Within DFT-r2SCAN, F-doped Σ11 (113)[1-10] symmetric tilt grain boundary in fcc Ir (on an Ir site at a distance of 0.6 Å from the grain boundary plane, 1 solute atom per 0.86 nm² of boundary) (remark: this method missed its lab check) is found to have an energy of the segregated solute minus that of the solute on a substitutional site in bulk Ir of -1.23 eV.
Within RPBE, Cl at the coincidence interface of Ir(111) with Ti-terminated TiN(111) (one solute atom per 1.02 nm², matched at 16:13 surface cells, rotated by 13.9°, TiN strained by 0.8% and 0.8%) (remark: not checked against measurements; an idealized interface, with no sites tried inside the TiN) is found to have an energy change on moving the solute from a substitutional site in bulk Ir to the most stable segregation site of -1.50 eV.